crystal & symmetry & case & method & remark & result \\
\hline
hydroxylated β-Ga$_2$O$_3$(010) (5.8 terminal + 5.8 bridging OH per nm²) with adsorbed MoCl$_5$ & - & intact molecule, surface coverage 0.73 nm^-2 & r2SCAN+rVV10 & at best metastable, as a reacted form is lower in r2SCAN+rVV10; a bond of the surface opens & net Bader charge of the adsorbate -0.51 e; ΔE$_{vac}$ on adsorption 0.94 eV; unsigned net spin moment of the adsorbate by Hirshfeld population analysis 1.02 μB \\
AlCl2F* on Al-terminated NiAl(100) & - & - & optB88-vdW//rev-vdW-DF2 & the same calculation in rev-vdW-DF2 missed its lab check & energy of adsorption (negative = exothermic) -2.82 eV; formation energy ΔE$_f$ with respect to solid aluminum and gaseous HCl, HF and H$_2$ -6.37 eV \\
OH on As's site in free-standing monolayer arsenene (buckled honeycomb) & - & - & r2SCAN+rVV10 & - & q at E$_F$ = E$_{VBM}$ + E$_g$/2 0.00 e \\
iridium & Fm$\bar{3}$m & Co impurity on the (111) surface, with respect to substitutional Co on a mid-terrace top-layer Ir site, unreconstructed stepped (332) surface with 12.5 Å wide terraces separated by close-packed, {111}-microfaceted B steps, one Co every 8.1 Å along the step direction & RPBE on rescaled PBEsol geometries & not checked against measurements & site energy for substitution of a step-edge Ir atom -0.29 eV; site energy for substitution of a top-layer Ir atom at the foot of the step 0.15 eV; E$_{site}$ (solute adatom attached to the step, μ_Ir = E$_{bulk}$ per atom) 0.11 eV; E$_{site}$ (solute adatom on the terrace, μ_Ir = E$_{bulk}$ per atom) 0.66 eV \\